Computed values

We ran r²SCAN on HfZrB$_2$ in Amm2, No. 38 and found that its volume is 13 Å³ per atom. When MnCo$_2$Pd in P4mm, No. 99 (at 6 gigapascals) is calculated with r²SCAN+rVV10, the volume is 12 Å³ per atom. When MgAl$_2$Se$_4$ in I$\bar{4}$, No. 82 is calculated with r²SCAN+D3(BJ), the volume is 25 Å³ per atom. We ran r²SCAN on Ba$_2$Bi$_2$O$_7$ in Imma, No. 74 and found that its volume is 16 Å³ per atom.